Calculated properties

Formula, Symmetry, System, Method, Remark, Result
Sr16HfGe7O32, P1, no spin, r2SCANh, -, ρ 5.12 g/cm³
orthorhombic Nd4O4S3, #38, (100)-oriented surface, band alignment in G0W0 (on r2SCAN's bands), a learned potential puts a cut that couldn't be used 0.10 J/m² lower; 4f levels left out, "IP (G0W0) 6.05 eV; depth of the G0W0 quasiparticle conduction band edge below the vacuum level 2.23 eV; G0W0 hole injection barrier from silicon at the most stable surface 0.12 eV; minimum band offset relative to Si (G0W0) 0.12 eV; CBO vs Si (G0W0, most stable face) 2.39 eV"
triclinic Ca16N8TeF7, #2, -, HSE06, the magnetic order is undecided, max. atomic moment 0.42 μB; magnetisation μ_0M 0.02 T; FM stabilisation energy against the most favourable competing order 0.0 meV per magnetic atom
Mg4Mo2O9, P-3c1, -, r²SCAN, -, incompressibility 165 GPa